r²SCAN+rVV10 predicts that the ligand transfer F* + Si(CH3)3(NMe2) → NMe2* + SiF(CH3)3, which hands NMe2 to a top Zn atom (originally bonded to 5 F) on (110) ZnF₂ (1.65 nm² cell) has a Bader charge of the reacting Zn atom at the transition state of 1.41 e, a Bader charge of the reacting F atom at the transition state of -0.87 e, a Bader charge of the reacting Si atom at the transition state of 2.97 e and a Bader charge of the reacting N atom at the transition state of -1.17 e. r²SCAN+rVV10 predicts that the ligand transfer O* + PF5 → O-PF4* + F*, which hands F to a top Zn atom (originally bonded to 3 O) on pristine wurtzite ZnO(101̄0) (1.34 nm² cell) has a Bader charge of the reacting Zn atom at the transition state of 1.32 e, a Bader charge of the reacting O atom at the transition state of -1.47 e, a Bader charge of the reacting P atom at the transition state of 3.94 e and a Bader charge of the reacting F atom at the transition state of -0.75 e.